Task: estimate the DFT-PBE result for ordered Sn$_{0.375}$Si$_{0.375}$Ge$_{0.25}$ in P1, triclinic.
Answer: mean atomic volume 24.1 Å3/atom

Task: estimate the DFT-PBE result for MgInAlO$_{4}$ in R3m, rhombohedral.
Answer: mean atomic volume 11.5 Å3/atom